Within r²SCAN, O3ReSr in C2/m is found to have a conduction-band effective mass at 27° from [101] of 2.9 m_e and a me* perpendicular to that axis of 1.8 m_e.
Cl6KLi2Sc in R3 was studied in r²SCAN, where its effective mass of electrons in the (001) plane equals 36 m_e and its electron effective mass along the c axis equals 15 m_e.
Within r2SCAN+rVV10, lithium ethanethiolate (C2H5LiS) in P2_1/c is found to have a conduction-band effective mass at 4° from [10−1] of 0.77 m_e, a conduction-band effective mass at 7° from [101] of 1.0 m_e and an electron effective mass along b of 1.2 m_e.
Within r2SCAN+rVV10, LuMnSe3Tl in Cmcm is found to have an electron effective mass along the c axis of 0.91 m_e, an electron effective mass along b of 2.4 m_e and an electron mass parallel to the a-axis of 3.1 m_e.
K3S8TiY3 in R-3m was studied in r2SCAN+rVV10, where its effective mass of electrons in the (001) plane equals 1.5 m_e and its electron effective mass along the c axis equals 6.3 m_e.
N2WZn in P6_3/mmc was studied in r²SCAN, where its effective mass of electrons in the (001) plane equals 0.55 m_e and its electron effective mass along the c axis equals 0.37 m_e.
Ba3P4Si2 in C2/c was studied in r2SCAN+rVV10, where its electron effective mass along b equals 0.29 m_e, its electron effective mass at 8° from the a axis equals 0.34 m_e and its electron effective mass at 8° from c* equals 2.1 m_e.
Within r2SCAN+rVV10, ruthenium tetracarbonyl (RuC4O4) in Ibam is found to have an electron mass parallel to the a-axis of 1.6 m_e, an electron effective mass along the c axis of 1.8 m_e and an electron effective mass along b of 9.6 m_e.
B3Ba7BrO13Si in P6_3mc was studied in r²SCAN, where its effective mass of electrons in the (001) plane equals 1.7 m_e and its electron effective mass along the c axis equals 1.8 m_e.
Na3NpSc2Se6 in C2/m was studied in r²SCAN, where its electron effective mass along b equals 0.63 m_e, its effective mass of electrons at an angle of 2° to the normal of the (100) plane equals 0.75 m_e and its effective mass of electrons at an angle of 2° to the crystallographic c axis equals 1.2 m_e.
Within r²SCAN, Cs3Rh2O4 in Cmcm is found to have an electron effective mass along the c axis of 0.59 m_e, an electron effective mass along b of 5.4 m_e and an electron mass parallel to the a-axis of 6.7 m_e.
Within r²SCAN, Li3NpSb2Se6 in C2/m is found to have an electron effective mass along b of 0.50 m_e, an electron effective mass at 3° from the a axis of 0.51 m_e and an electron effective mass at 3° from c* of 5.3 m_e.
Within r2SCAN+rVV10, GeORb2Se2 in P-1 is found to have an effective electron mass at 23° to the b* axis of 0.26 m_e, an electron effective mass at 21° from c* of 0.53 m_e and an electron mass parallel to the a-axis of 0.58 m_e.
O9RuSe3 in Cc was studied in r²SCAN, where its electron effective mass at 18° from the a axis equals 4.4 m_e, its electron effective mass at 18° from c* equals 10 m_e and its electron effective mass along b equals 11 m_e.
Within r2SCAN+rVV10, BaSrTeSe in R3m is found to have an effective mass of electrons in the (001) plane of 0.39 m_e and an electron effective mass along the c axis of 0.40 m_e.
Within r2SCAN+rVV10, RbK2Au3Sb2 in R-3m is found to have an effective mass of electrons in the (001) plane of 0.16 m_e and an electron effective mass along the c axis of 1.4 m_e.
Ca2(SO4)2·H2O in C2 was studied in r²SCAN, where its effective mass of electrons at an angle of 10° to the crystallographic c axis equals 0.60 m_e and its me* perpendicular to that axis equals 0.58 m_e.
Within r²SCAN, Tl3Zn2F7 in I4/mmm is found to have an effective mass of electrons in the (001) plane of 0.56 m_e and an electron effective mass along the c axis of 2.6 m_e.
ZnInGaS4 in I-4 was studied in r²SCAN, where its effective mass of electrons in the (001) plane equals 0.23 m_e and its electron effective mass along the c axis equals 0.29 m_e.
Within r²SCAN, TbCuSnS3 in P21/m is found to have an electron effective mass at 7° from the a axis of 0.39 m_e, an electron effective mass at 7° from c* of 1.2 m_e and an electron effective mass along b of 2.0 m_e.
Within r2SCAN+rVV10, C2H5NS in P21/c is found to have an electron effective mass along b of 1.0 m_e, an effective mass of electrons at an angle of 9° to the crystallographic c axis of 1.3 m_e and an effective mass of electrons at an angle of 9° to the normal of the (100) plane of 3.3 m_e.
C30H22Cl2N2O4Pt in P-1 was studied in r2SCAN+rVV10, where its conduction-band effective mass at 14° from [1−10] equals 3.6 m_e, its conduction-band effective mass at 16° from [01−1] equals 4.5 m_e and its conduction-band effective mass at 16° from [111] equals 20 m_e.
zinc hexafluorogermanate (ZnGeF6) in R-3 was studied in r²SCAN, where its effective mass of electrons in the (001) plane equals 0.57 m_e and its electron effective mass along the c axis equals 0.50 m_e.
Within r2SCAN+rVV10, Mo3Se2Te4 in P-6m2 is found to have an effective mass of electrons in the (001) plane of 0.46 m_e.
Within r²SCAN, Cs2O6PdTe in P-3m1 is found to have an effective mass of electrons in the (001) plane of 16 m_e and an electron effective mass along the c axis of 2.5 m_e.
F5InSr in C2/c was studied in r²SCAN, where its conduction-band effective mass at 20° from [101] equals 0.54 m_e, its conduction-band effective mass at 6° from [10−1] equals 0.56 m_e and its electron effective mass along b equals 0.64 m_e.
Within r2SCAN+rVV10, C10H8O4 in P-1 is found to have an electron effective mass at 6° from the a axis of 5.9 m_e, an effective electron mass at 19° to the b* axis of 11 m_e and an effective mass of electrons at an angle of 19° to the crystallographic c axis of 39 m_e.
Within r2SCAN+rVV10, Cl5Cs2FTc in I4mm is found to have an effective mass of electrons in the (001) plane of 36 m_e.
Within r2SCAN+rVV10, PuRb2ScSe4 in P2/m is found to have an electron effective mass along b of 5.2 m_e.
Within r²SCAN, BaF6NaSc in P-31c is found to have an effective mass of electrons in the (001) plane of 7.1 m_e and an electron effective mass along the c axis of 7.9 m_e.
Within r²SCAN, K2Ca2Si2O7 in P-31m is found to have an effective mass of electrons in the (001) plane of 0.44 m_e and an electron effective mass along the c axis of 0.47 m_e.
Within r²SCAN, CaCl2CuO2Sr in I4mm is found to have an effective mass of electrons in the (001) plane of 0.80 m_e.